Within r²SCAN, Be3ZnSeTe3 in Pm is found to have an avg. NN distance at the Be site (4 neighbors) of 2.425 Å.

Within HSE06, Mg2BeHg3Se3Te3 in Cm, monoclinic is found to have an avg. NN distance at the Be site (4 neighbors) of 2.381 Å.